DFT results

SrGa2B2N (I4/mmm) | TM | density of states within about 0.2 eV of the Fermi level: 0.205 states/eV per atom